First-principles data

hydroxylated (-111) surface of monoclinic HfO2 (2.3 μ1-OH and 2.3 bridging OH per nm²) with 0.8 HF per nm² adsorbed, periodic surface cell, 1.31 nm² in area
functional: r²SCAN+rVV10
mean Bader charge of added F bonded to 1 Hf: -0.75 e
mean F-Hf bond length for added F bonded to 1 Hf: 1.955 angstrom